First-principles data

Formula  Space group  System  Functional  Remark  Result
a-In–Ga–Zn–O with cation ratio In:Ga:Zn = 1:2:1  -  O atom (bonded to 1 Ga and 2 Zn; 3.29 Å from the defect) at an O vacancy holding one H (charge +1; as H on metal; the missing O was bonded to 1 In, 2 Ga and 1 Zn; nearest metals Zn at 1.9 Å, In at 2.0 Å, Ga at 2.4 Å, Ga at 2.9 Å and Ga at 3.2 Å)  r2SCAN meta-GGA  such values missed their lab check; a learned potential made the glass; includes a lasting rearrangement of the glass  NQCC C_Q for ¹⁷O 4.42 MHz; ηQ 0.64
alpha-quartz GeO2  P3121  B on Ge's site, charge +1, spin 1, about C1 symmetry, nucleus: O with 2 Ge at 1.73 to 1.75 Å, 4.74 Å from the atom with the most spin  HSE06 hybrid DFT  a lower, rearranged state exists  ¹⁷O A_iso 0.53 MHz; b(¹⁷O) in A∥ = a + 2b -3.07 MHz; ¹⁷O nuclear quadrupole coupling e²Qq/h -8.09 MHz; quadrupolar asymmetry parameter ηQ 0.53; integrated spin magnetization in the atom's Voronoi volume 0.033 electrons; PAW-sphere p spin population of the atom 0.030 electrons
reaction Ti(N(CH3)2)3Cp(g) + 2 SiH3N(CH3)2(g) → TiSi2(s) + 5 CH3NCH2(g) + 5/2 C2H4(g) + 3 H2(g)  -  -  ωB97M-V with measured sublimation enthalpies and rev-vdW-DF2's formation energy of the solid  this method missed its lab check  ΔHr at 298 K 5.61 eV
clean (0001) surface of ruthenium  -  Cl atom (bonded to Mo) of intact adsorbed MoCl5, coverage 0.99 per nm²  RPBE ΔSCF on r2SCAN+rVV10 geometries  not checked against measurements; a charge-transfer final state, so the main line may lie higher  Cl 2p3/2 XPS chemical shift referenced to Cl bonded to H in the free HCl molecule after addition of the adsorbate-free surface's work function -5.19 eV
bare, unpassivated (100) MgO  -  O atom (bonded to Mo, and to Mg of the surface; O-Mo 1.71 Å, O-surface Mg 2.18 Å) of intact adsorbed MoO2Cl2, coverage 0.71 per nm²  r2SCAN on r2SCAN+rVV10 geometries  a bond of the surface opens; less sure, as electrons probably drifted into a level that the hole pulls down  final-state Bader charge of O, including the core-hole charge -0.59 e; Bader electron gain ΔN of the adsorbate in response to core ionization (overestimates the transferred charge) 0.31
α-quartz SiO2  P3221  interstitial Fe, net spin 3 μB at charge +1 and 4 μB at charge 0, in a metastable form at charge +1  HISS  one vibration describes it poorly; such values missed their lab check  Huang–Rhys factor S for relaxation in charge state +1 from the geometry of charge state 0 83; effective phonon energy at charge +1, +1/0 configuration coordinate 46 meV; effective phonon energy at charge 0, +1/0 configuration coordinate 23 meV; emission FWHM at 0 K for hole capture in charge state 0 0.53 eV
fluorinated wurtzite ZnO(10-10), with 11.9 F per nm²  -  Mo atom (in ClMoO2; bonded to 2 O and Cl, and to O and F of the surface) of reacted MoO2Cl2 (split into ClMoO2 (on F, O and Zn) and Cl (on Zn)), coverage 0.75 per nm²  PBEsol ΔSCF on r2SCAN+rVV10 geometries  its lab check passed, but had no case like this; the surface is metastable, as it has a lower form; its calibration, in a metal, may not carry over; other products may be lower; less sure, as electrons probably drifted into a level that the hole pulls down; functionals disagree widely; less sure for a transition metal in a compound  EB(Mo 3d5/2) (adsorbate-free surface E_vac = 0, calibrated to one experimental line) 238.62 eV
a-In–Ga–Zn–O with cation ratio In:Ga:Zn = 10:1:1  -  H atom (neighbours In at 1.80 Å (which has 4 O); nearest O at 2.53 and 2.65 Å) at interstitial H (charge -1; as H on metal; nearest metals In at 1.8 Å, In at 2.7 Å, In at 2.7 Å, In at 3.1 Å and In at 3.1 Å)  LAK on r2SCAN geometries  such values missed their lab check, which had only other elements; a learned potential made the glass; usually not the lowest form at this charge  C_Q (e²qQ/h) of ²H 0.051 MHz; ηQ 0.05
gaseous MoCl2(NMe2)⁺  -  triplet, cation of: dichloro(dimethylamido)molybdenum  ωB97M-V//ωB97X-D3(BJ)  the singlet is spin-contaminated, so the true gap is probably about twice this  ΔE(triplet → singlet) excluding zero-point energy 0.30 eV
polar orthorhombic (Pca21) HfO2 with Ba on 3.12% of the cation sites and compensating vacancies on 1.56% of the O sites  -  (001) film at 0% biaxial strain, one quasi-random Hf31BaO63 cell, uniform polarization reversal with oxygen crossing the cation planes, through Pbcm  r2SCAN+rVV10  -  mean distance moved by the anions relative to the cations 0.670 Å; anion effective charge Z_eff averaged over its displacement -2.05 e
interstitial B at the coincidence interface of tetragonal MoSi2(110) with Ti-terminated TiN(111)  -  one solute atom per 0.71 nm², matched at 4:9 surface cells, rotated by 0.1°, TiN strained by 0.9% and 0.6%  DFT (PBEsol)  the same calculation in r2SCAN missed its lab check; an idealized interface, with no sites tried inside the TiN; the conductor would break within itself first  Rice-Wang embrittlement energy per solute atom, signed negative for embrittlers and positive for cohesion enhancers, solute ending up on the TiN fracture surface 0.31 eV
InGaZnO4  P2/m  Ga on Zn's site next to a vacancy of In, with its cations ordered, in its lowest form at each charge  HSE06 hybrid DFT  not checked against measurements  ΔEf (q = -2, EF = E_VBM) at a hydrostatic volume change ΔV/V0 = -1.5% -24 meV; ΔEf (q = -2, EF = E_VBM) at a hydrostatic volume change ΔV/V0 = +1.5% 16 meV; ΔE_form (-2% biaxial strain, (001) plane, q = -2, EF at VBM) -146 meV; ΔE_form (+2% biaxial strain, (001) plane, q = -2, EF at VBM) -58 meV; formation energy relative to the unstrained crystal at -1% strain under [100] uniaxial stress, charge -2, Fermi energy at the valence band edge -31 meV; formation energy relative to the unstrained crystal at +1% strain under [100] uniaxial stress, charge -2, Fermi energy at the valence band edge 17 meV